## ScSbTe (I4/mmm), Br_Te center, 1 of 10 replaced
MS1 results
remark: doubtful
substitution energy: -0.6 eV

## Hf4PtCu (P2/m)
MACE-MPA-0 (machine-learned potential) results
volume: 19 Å³ per atom

## ordered Mg0.25Cd0.5Hg0.25Te (P3m1)
N12-SX results
calculated band gap: 1.1 eV

## BaZnSe2 (P42/m)
MGGAC results
hole mass (harmonic mean over directions): 0.752 m_e

## ordered Ba0.8Sr0.2Au (P4/mmm)
PET-MAD-S 1.6 (machine-learned potential) results
elastic constant C44: 17.93 GPa
Poisson's ratio (Hill average): 0.304
longitudinal speed of sound in a polycrystal: 2.767 km/s
transverse speed of sound in a polycrystal: 1.469 km/s
elastic Debye temperature: 156.1 K

## Ni3P (Cmcm), (001) facet, film thickness 9.9 Å
r2SCAN+rVV10 results
surface energy: 2.4 J/m²

## LiZnCdGaSe4 (I-4)
r²SCAN results
shear modulus (Hill average): 20.72 GPa
Young's modulus (Hill average): 54.40 GPa
highest zone-centre vibration of the computed cell: 333.7 cm⁻¹
energy of mixing from LiZn2GaSe4 and LiCd2GaSe4 in the I-42m structure: -0.772 meV/atom
Poisson's ratio (Hill average): 0.313
longitudinal speed of sound in a polycrystal: 3.965 km/s

## Ta4Nb5 (I4/mmm), (100) facet, film thickness 9.8 Å
MACE-MPA-0 (machine-learned potential) results
surface energy: 2.5 J/m²

## Rb2RuI6 (Fm-3m)
HSE06 results
net moment: 0.2 μB per atom

## RhAgP2O8 (C2/m)
PBEsol+DMFT results
largest lasting moment of a d shell in the paramagnet: 0.044 μB
largest instantaneous moment of a d shell: 1.092 μB

## TaCrGa (C2/m), Mn_Cr center, 1 of 12 replaced
r²SCAN results
remark: doubtful: the cells may differ in a second way, such as a distortion that only some of them made, so their differences needn't come from the stated change
mean distance from the doped site to its 6 nearest neighbours: 2.448 Å

## Fe2AgS3 (P21/c), (010) surface, 9.2 Å film
r²SCAN results
remark: doubtful: it includes the strain energy of another functional's geometry
surface energy: 0.3 J/m²

## ordered AlAs0.5Sb0.5 (I-42d)
optB86b-vdW results
elastic constant C13: 44.88 GPa
elastic constant C33: 89.57 GPa
elastic constant C44: 43.28 GPa
Poisson's ratio (Hill average): 0.265
Vickers hardness (empirical estimate): 5.037 GPa

## BaCrS2 (P4/nmm), Y_Ba center, 1 of 8 replaced
mBEEF results
remark: doubtful
net spin moment of the cell: 0.178 μB
largest spin moment on one atom: 3.765 μB

## MgTbNi (Cmcm)
r²SCAN results
density of states within about 0.2 eV of the Fermi level: 1.942 states/eV per atom
spin polarisation near the Fermi level: -69.31 %
largest spin moment on one atom: 6.054 μB

## L12 TaIr3, (311) facet, film thickness 3.5 Å
MS-PBEl results
calculated band gap: 0.0 eV

## PtAuAgZn (P4mm)
PBEsol results
bulk modulus: 165 GPa

## In8PoS7Se4 (Cm), two solute atoms near each other
HSE06 results
lattice constant a: 15.10 Å
lattice constant b: 15.04 Å
lattice constant c: 13.91 Å
shortest distance between the two Po atoms: 3.460 Å

## Ca2AlTaO6 (P21/c), S_O center (site 1 of 3), 1 of 24 replaced
HSE06 results
substitution energy: 4.8 eV

## ordered InTe0.5Se0.5 (P-3m1), two-dimensional structure, layer number N = 1
HSE12s results
calculated smallest direct gap: 1.926 eV

## Pd2ZnIn (Fm-3m), V_Zn× center, 32-atom host supercell
MS-PBEl results
density of states within about 0.4 eV of the Fermi level: 0.387 states/eV per atom

## BeZnCuGaS4 (I-4)
LDA+U results
calculated band gap: 2.2 eV

## La2InGa (P4/mmm), (110) surface, 10.7 Å film
MS-PBEl results
work function: 2.8 eV

## Sc3PtGa5 (P-62m)
r²SCAN results
lattice constant a: 6.646 Å
lattice constant c: 4.094 Å

## Sc2Cu2In (P4/mbm), (100) facet, film thickness 14.3 Å
WC results
calculated band gap: 0.0 eV

## ordered Ga0.25Al0.75As (P3m1), Ga_As× center (site 7 of 8), 64-atom host supercell
WC results
calculated gap between filled and empty levels: 0.000 eV

## ordered PbS0.5Te0.5 (R3m), (11-20) facet, film thickness 8.5 Å
MS0 results
electron affinity: 3.4 eV

## BeCdO2 (I-42d), (110) facet, film thickness 9.8 Å
r²SCAN results
calculated smallest direct gap: 2.280 eV

## Ta5Fe (P4/mmm), (101) facet, film thickness 12.1 Å
r²SCAN results
work function: 3.7 eV

## La3Si2C2 (I4/mmm), (100) facet, film thickness 7.6 Å
r²SCAN results
calculated band gap: 0.0 eV

## ordered Sc7Hf0.5Ti0.5 (Amm2), V_Sc× center (site 1 of 7), 32-atom supercell, referenced to the pure elements
r²SCAN results
defect formation energy: 1.9 eV

## CaTi2O4 (Cmcm)
r2SCAN+D3(BJ)-ATM results
density of states within about 0.4 eV of the Fermi level: 0.410 states/eV per atom